Calculated properties

TlAlMo2O8 (space group P-3m1), neutral Tl interstitial, 36-atom cell by r2SCAN meta-GGA → maximum host-atom displacement 0.100 angstrom
monoclinic S3SbY (space group P2_1/m) by DFT (PBEsol) → polycrystalline transverse sound velocity 2.643 km/s, Debye temperature (elastic) 311.8 K
triclinic Pt5S2Se6Te2 (space group P1) by rev-vdW-DF2 → DOS within ~0.4 eV of EF 0.263 states/eV per atom
Mg2Cd4SSe5 (space group Pm), neutral Se vacancy (site 3 of 5), 48-atom cell by HSE06 hybrid DFT (remark: doubtful) → calculated largest Eg near the Fermi energy 2.207 eV, calculated electronic gap between occupied and empty levels 2.207 eV
In7GaTe2Se6 (space group Pm), neutral In vacancy (site 2 of 7), 32-atom cell by BEEF-vdW → calculated largest Eg near the Fermi energy 0.511 eV, calculated electronic gap between occupied and empty levels 0.000 eV
TaSi2 (space group P3112), Ti substituting for Ta, 1 in 9 by PET-MAD-S 1.6 (machine-learned potential) → substitutional energy -0.3 eV
L12 Co3Ta (311) (space group Pm-3m), thickness t = 5.4 Å by PBEsol+DMFT → calculated bandgap energy 0.0 eV
tetragonal NbSi8W3 (space group P4/mmm), neutral vacant W site (site 2 of 2), relative to the pure elements, supercell of 48 atoms by HSE06 hybrid DFT (remark: doubtful: it includes the strain energy of another functional's geometry) → energy of formation 4.1 eV